* Ti4CN3 (Pm-3m), dilute Al impurity: DFT (r2SCAN) (remark: it replaces Ti) enthalpy of dissolution per solute atom at saturation 0.97 eV, solute relaxation volume -1.8 Å³ per solute atom
* NiSrGe3 (I4mm), dilute As impurity: DFT (r2SCAN) (remark: it replaces Ge) enthalpy of dissolution per solute atom at saturation 0.52 eV, solute relaxation volume 1.1 Å³ per solute atom
* ordered Sn0.125Ge0.875 (P-43m), dilute Sr impurity: DFT (r2SCAN) (remark: it replaces Ge) enthalpy of dissolution per solute atom at saturation 3.11 eV, solute relaxation volume 15.3 Å³ per solute atom
* NiCrSi (Pnma), dilute As impurity: DFT (r2SCAN) (remark: it replaces Si) enthalpy of dissolution per solute atom at saturation 0.24 eV, solute relaxation volume 3.6 Å³ per solute atom
* W2N (P63/mmc), dilute Cu impurity: DFT (r2SCAN) (remark: it replaces W) enthalpy of dissolution per solute atom at saturation 0.87 eV, solute relaxation volume -2.4 Å³ per solute atom
* TaB (Cmcm), dilute Zr solute on Ta's site: DFT (r2SCAN) enthalpy of dissolution per solute atom at saturation 0.14 eV, solute relaxation volume 3.6 Å³ per solute atom
* ZrNi2Zn20 (Fd-3m), dilute La solute: DFT (r2SCAN) (remark: it replaces Zr) enthalpy of dissolution per solute atom at saturation 1.76 eV, solute relaxation volume 18.3 Å³ per solute atom
* B27 TiSi, dilute Ir impurity: DFT (r2SCAN) (remark: it replaces Si) enthalpy of dissolution per solute atom at saturation 1.74 eV, solute relaxation volume 6.5 Å³ per solute atom
* TaTiN2 (P4/mmm), dilute oxygen substitutional on nitrogen (ON): DFT (r2SCAN) enthalpy of dissolution per solute atom at saturation 0.38 eV, solute relaxation volume 1.5 Å³ per solute atom
* L12 Ni3Fe (Pm-3m), dilute Sn impurity: DFT (r2SCAN) (remark: it replaces Fe) enthalpy of dissolution per solute atom at saturation 0.49 eV, solute relaxation volume 7.4 Å³ per solute atom
* Ta3Ni20B6 (Fm-3m), dilute Zn solute: DFT (r2SCAN) (remark: it replaces Ta) enthalpy of dissolution per solute atom at saturation 0.07 eV, solute relaxation volume -3.5 Å³ per solute atom
* orthorhombic Ni2Si, dilute V impurity: DFT (r2SCAN) (remark: it replaces Ni) enthalpy of dissolution per solute atom at saturation 0.72 eV, solute relaxation volume 5.1 Å³ per solute atom, solute magnetic moment 1.4 μ_B
* L10 PtCo (P4/mmm), dilute Rh impurity: DFT (r2SCAN) (remark: it replaces Co) enthalpy of dissolution per solute atom at saturation 0.08 eV, solute relaxation volume 3.7 Å³ per solute atom, solute magnetic moment 0.9 μ_B
* PtZrSi (Pnma), dilute Ni impurity: DFT (r2SCAN) (remark: it replaces Pt) enthalpy of dissolution per solute atom at saturation 0.03 eV, solute relaxation volume -4.1 Å³ per solute atom
* WC-type MoP, dilute V impurity: DFT (r2SCAN) (remark: it replaces Mo) enthalpy of dissolution per solute atom at saturation 0.09 eV, solute relaxation volume -2.1 Å³ per solute atom
* Cr2As (P-62m), dilute Mg solute: DFT (r2SCAN) (remark: it replaces Cr) enthalpy of dissolution per solute atom at saturation 0.31 eV, solute relaxation volume 4.4 Å³ per solute atom
* NbMn2 (P63/mmc), dilute Cu solute: DFT (r2SCAN) (remark: it replaces Mn) enthalpy of dissolution per solute atom at saturation 0.37 eV, solute relaxation volume -1.6 Å³ per solute atom
* PdHfSb (Pnma), dilute Ba impurity: DFT (r2SCAN) (remark: it replaces Hf) enthalpy of dissolution per solute atom at saturation 1.72 eV, solute relaxation volume 21.4 Å³ per solute atom
* δ-TaN, dilute yttrium substitutional on tantalum (YTa): DFT (r2SCAN) enthalpy of dissolution per solute atom at saturation -1.01 eV, solute relaxation volume 10.4 Å³ per solute atom
* Ti4BN2 (Cmcm), dilute Cu impurity: DFT (r2SCAN) (remark: it replaces B) enthalpy of dissolution per solute atom at saturation 0.33 eV, solute relaxation volume 7.2 Å³ per solute atom
* AlLaGe (I41md), dilute Y impurity: DFT (r2SCAN) (remark: it replaces La) enthalpy of dissolution per solute atom at saturation 0.19 eV, solute relaxation volume -7.6 Å³ per solute atom
* B2 AlSc, dilute Si impurity: DFT (r2SCAN) (remark: it replaces Al) enthalpy of dissolution per solute atom at saturation 1.10 eV, solute relaxation volume -2.8 Å³ per solute atom
* HgTe (F-43m), dilute Ni impurity: r2SCAN+rVV10 (remark: it replaces Hg) enthalpy of dissolution per solute atom at saturation 0.82 eV, solute relaxation volume -27.6 Å³ per solute atom, solute magnetic moment 1.0 μ_B
* Ti3AlN4 (Pm-3m), dilute Mg impurity: DFT (r2SCAN) (remark: it replaces Al) enthalpy of dissolution per solute atom at saturation -2.13 eV, solute relaxation volume 2.0 Å³ per solute atom